Task: estimate the r2SCAN ΔSCF on r2SCAN+rVV10 geometries result for a surface Co atom (bonded to 7 Si, and to Cl of the adsorbate; 0.5 Å below the adsorbate-free surface's top heavy atom) beside adsorbed atomic Cl on (111)-oriented CoSi2 with a bare surface ending in the atomic planes Si, Co, Si (coverage 0.91 × 10¹⁴ cm⁻²) (remark: its lab check passed, but had no case like this).
Answer: binding energy offset of the cobalt 2p3/2 photoemission peak from the substrate's own peak -0.33 eV, ΔBE_initial(Co 2p3/2) vs. substrate peak -0.12 eV and screening component of the substrate-referenced cobalt 2p3/2 binding-energy shift -0.21 eV